LaScSe2O2 [Aea2] by DFT (PBEsol) (remark: doubtful: the cell and its end members may not have kept one structure) => excess enthalpy over a mechanical mixture of Cmce ScSeO and Cmce LaSeO 55.95 meV per atom